Computed values

| formula | case | theory | remark | E_B(C 1s) (adsorbate-free surface E_vac = 0, calibrated to one experimental line) [eV] |
|---|---|---|---|---|
| TMS-functionalized α-cristobalite SiO₂(101) with 2.4 O-TMS and 2.4 OH per nm² | C atom (bonded to 3 H and Al; one of 2 alike) of intact adsorbed AlHMe2, at a coverage of 0.61/nm² | HSE06 ΔSCF on r2SCAN+rVV10 geometries | its lab check passed, but had no case like this; one of several forms of this termination | 287.84 |